Simulation summary

monoclinic Hf2ZrIr6Pt3 (C2/m) | MS-B86bl | density of states within about 0.4 eV of the Fermi level 0.472 states/eV per atom
Cd2Mg2SSe3 (P3m1) | MACE-MPA-0 (machine-learned potential) | shear modulus (Hill average) 15.46 GPa | Young's modulus (Hill average) 41.48 GPa | elastic constant C11 65.52 GPa | elastic constant C12 37.07 GPa | elastic constant C13 28.37 GPa | elastic constant C33 73.58 GPa